Computed values

- a-InGaZnO (In:Ga:Zn = 1:2:1), O atom (bonded to 1 In, 2 Ga and 1 Zn; 3.96 Å from the defect) at an O vacancy holding one H (charge +1; as H on metal; the missing O was bonded to 1 In and 2 Ga; nearest metals Ga at 1.9 Å, In at 2.0 Å, Ga at 2.9 Å, In at 3.1 Å and Zn at 3.3 Å): LAK on r2SCAN geometries (remark: such values missed their lab check; a learned potential made the glass; includes a lasting rearrangement of the glass) quadrupole coupling C_Q of ¹⁷O 4.12 MHz
- hafnon (HfSiO4), Al incorporated on the Si sublattice, net magnetization 1 μB (q = 0), 0 μB (q = -1): DD-r2SCAN (remark: the same atoms are lower as another defect; such values missed their lab check) emission width at 0 K (electron capture at charge 0) 0.61 eV
- a-InGaZnO4 obtained at a quenching rate of 3 K ps⁻¹, Ga atom (bonded to 4 O; to 5 O without the defect; 2.38 Å from the defect) at an O vacancy (charge 0; the missing O was bonded to 1 In and 2 Ga; nearest metals Ga at 1.7 Å, In at 1.9 Å, Ga at 2.4 Å, In at 3.3 Å and Ga at 3.4 Å): LAK on r2SCAN geometries (remark: such values missed their lab check; a learned potential made the glass) quadrupole coupling C_Q of ⁷¹Ga -22.5 MHz
- an isolated pair of neutral O and Na atoms, lowest electronic state found, relative to the separate atoms: scalar-relativistic Hartree-Fock (remark: not checked against measurements) interaction energy (0.07 Å apart) 11408.3 eV, interaction energy (0.1 Å apart) 6772.5 eV, interaction energy (0.125 Å apart) 4750.3 eV, interaction energy (0.15 Å apart) 3501.3 eV, interaction energy (0.2 Å apart) 2119.0 eV, interaction energy (0.25 Å apart) 1392.1 eV
- cubic Pt [#225]: rev-vdW-DF2 cohesive energy 5.90 eV/atom [lab value: cohesive energy 5.85 eV per atom (298 K)]
- Al [Fm-3m], under a constant hydrostatic tension of 2 GPa, in tension along [100], other stresses relaxed, stress and strain counted from the hydrostatic state: RPBE true tensile stress (at 1% tensile strain) 0.58 GPa, true tensile stress (at 2.5% tensile strain) 1.44 GPa, true tensile stress (at 5% tensile strain) 2.75 GPa, true tensile stress (at 7.5% tensile strain) 3.92 GPa, true tensile stress (at 10% tensile strain) 5.00 GPa, true tensile stress (at 12.5% tensile strain) 5.96 GPa
- the gas-phase reaction OsO4 → OsO3 + O: ωB97M-V//PBE0-D3(BJ) (remark: not checked against measurements; unsure, as CCSD(T) disagrees) bond dissociation enthalpy at 298 K 390.2 kJ/mol, Gibbs energy of reaction at 298 K and 1 bar 343 kJ/mol, Gibbs energy of reaction at 500 K and 1 bar 311 kJ/mol, Gibbs energy of reaction at 700 K and 1 bar 278 kJ/mol
- gas-phase dissociative electron attachment e⁻ + SiH2(OtBu) → SiH2 + OtBu⁻: B2GP-PLYP-D3(BJ)//ωB97X-D3(BJ) (remark: not checked against measurements) thermochemical threshold energy at 0 K 2.06 eV
- bare TiC(100) slab, butanethiol adsorbed, 1.21 nm² supercell, gas pressure 10 Pa: transition-state theory on rev-vdW-DF2//r2SCAN+rVV10 (remark: not checked against measurements) log10 of the equilibrium fractional coverage by the intact molecule, ignoring reactions (250 °C) -4.9
- one silicon atom incorporated on the aluminum sublattice of Al3Sc at 4.9 Å below the Al/Sc-terminated (111) face: rev-vdW-DF2 (remark: this method missed its lab check on pure metals) substitution energy (Si taken from solid Si, Al returned to solid Al) 0.10 eV
- the reaction SiH4* + Cl* → SiH3* + HCl* on Rh(111) precovered with 6.0 Cl per nm², 1.01 nm² cell: r2SCAN+rVV10//rev-vdW-DF2 (remark: not checked against measurements; a pose with a barely broken bond is lower; an adsorbed state may be short-lived; it may split as it lands; a bond is so stretched that an adsorbate may be little more than its pieces; the slab's lower magnetic state isn't used) reaction energy (each species adsorbed separately) -0.13 eV
- an O vacancy with added S near the interface of amorphous SiO2 on amorphous InGaZnO4, 0.8 Å into the amorphous InGaZnO4 from interface 1: TASK (remark: one site in one model; the glass itself may hold the carrier; includes a wider rearrangement of the stack; an unsure charge correction; the same calculation in HSE06 missed its lab check) transition level above valence band of amorphous InGaZnO4 (+4/+2) 0.81 eV
- F-terminated bixbyite In2O3(111) (3.4 F nm⁻²), reaction In(CH3)2* + F* + Al(CH3)3(g) → In(CH3)3* + AlF(CH3)2(g) at a top In atom (originally bonded to 3 O and 3 F), simulation cell with a 1.78 nm² cross-section parallel to the surface: r2SCAN+rVV10 (remark: not checked against measurements; a state may be metastable) reaction energy of the ligand's uptake 0.22 eV
- (0001)-oriented α-quartz (SiO2) with 9.7 × 10¹⁴ geminal surface hydroxyls per cm², etch step (*O)2SiF2 + SF4(g) → (*O)SiF3 + *OSF3 (SF4 breaking the Si-O back bond), computational cell spanning 1.44 nm² in the surface plane: HSE06-D3(BJ)//r2SCAN+rVV10 (remark: not checked against measurements) adsorption energy before reaction (negative if bound) -0.49 eV, reaction energy (from the separated reactants to the product) 1.64 eV, reaction energy (from the separated reactants to the product, at the best site found) 1.38 eV
- Ta(CH3O)(NH3) adsorbed on N-terminated ε-TaN(10-11): r2SCAN+rVV10//rev-vdW-DF2 (remark: the same calculation in rev-vdW-DF2 missed its lab check) formation energy (against Ta(s), CH4(g), H2O(g), NH3(g) and H2(g)) -1.36 eV
- adlayer of CH3CH(CH2)CH3 on Al-terminated γ-TiAl(110), 1.37 nm² of surface per periodic cell: RPBE//rev-vdW-DF2 (remark: not checked against measurements; the surface itself rearranges; at best metastable in rev-vdW-DF2; may be far too high, as forms that rebuild the surface were set aside) mean formation energy per adsorbate (6.6 per nm², against CH4(g) and H2(g)) 5.25 eV
- isolated neutral Be–Ne diatomic system, lowest state found, referenced to the free atoms: scalar-relativistic LDA (remark: not checked against measurements) interaction energy (0.25 Å apart) 636.6 eV, interaction energy (0.3 Å apart) 437.8 eV, interaction energy (0.35 Å apart) 320.2 eV, interaction energy (0.4 Å apart) 244.9 eV, interaction energy (0.45 Å apart) 188.1 eV, interaction energy (0.5 Å apart) 142.3 eV
- B–H bond scission of BH* to B* + H* over Mo(110): r2SCAN+rVV10//rev-vdW-DF2 (remark: not checked against measurements) reaction energy (each species adsorbed separately) -0.08 eV
- a-InGaZnO (In:Ga:Zn = 1:3:2), O atom (of those within 4 Å) whose 1s level changes most at interstitial H (charge -1): r2SCAN meta-GGA (remark: such values missed their lab check; a learned potential made the glass; some sites aren't minima in HSE06; some sites include a lasting rearrangement of the glass; most sites probably have a lower form) size of the quadrupole coupling C_Q of ¹⁷O (mean over the 3 sites where it's bonded to 1 In, 1 Ga and 2 Zn) 2.92 MHz
- diffusion of the interstitial C along the Σ3 (111)[1-10] symmetric tilt grain boundary in CsCl-type NiAl: r2SCAN meta-GGA (remark: not checked against measurements) segregation energy from the same defect in bulk NiAl (negative if bound) -1.32 eV
- gas-phase reaction AlH2Cl → AlCl + H2: CCSD(T)//PBE0-D3(BJ) (remark: not checked against measurements) reaction enthalpy at 298 K 66.3 kJ/mol
- formation of [Ru(C2H3O2)(H2O)5]²⁺ from [Ru(H2O)6]³⁺ and C2H3O2⁻ in aqueous solution with release of H2O, ligand, in any protonation state: acetate: ωB97M-V/SMD//B3LYP-D4 with 12 explicit outer waters (remark: this method missed its lab check; the method's mean absolute error on like measurements is 1.8 log units; a structure keeps a stray imaginary mode) log10 of the binding constant at 25 °C 5.4, standard Gibbs energy of reaction at 25 °C -30.8 kJ/mol
- aqueous cleavage of the Zn-O bond of Zn(OH)(H2O)2-OIn(OH)2(H2O) (a cluster model of an oxide of In, Ga, Zn or Sn, such as IGZO or ITO) by F⁻, 1 M etchant, 3 more waters treated explicitly, bond from the metal to the incoming group forms first: ωB97M-V/SMD//B3LYP-D4 (remark: this method missed its lab check; includes the metal's uptake of water; the metal may hold too few waters; forms with a further bridge, which can be much lower, were left out) electronic energy of the reactant complex relative to the separated reactants -81.2 kJ/mol, electronic energy of the first transition state relative to the separated reactants (Zn-F forms) -68.3 kJ/mol, electronic energy of the intermediate relative to the separated reactants (with the bond whole and a new group other than water on the metal) -97.4 kJ/mol, electronic energy of the second transition state relative to the separated reactants (Zn-O breaks) -57.2 kJ/mol, electronic energy of the product complex relative to the separated reactants -62.5 kJ/mol
- α-Al2O3(0001) (hydroxylated, bridging OH: 15.3 nm⁻²), band of the bend of OH bonded to two Al (mixed with the symmetric N-C stretch of CH3 bonded to N; rock of CH3 bonded to N; the higher in wavenumber of 2 such; 2 modes per cell) at the reacting site after the step O-H* + SiMe2(NMe2)2 → O-SiMe2(NMe2)* + HNMe2, cell covering 1.4 square nanometres: r2SCAN+rVV10 (remark: not checked against measurements; the product may have lower forms) infrared intensity (per cell, field normal to the surface) 21 km/mol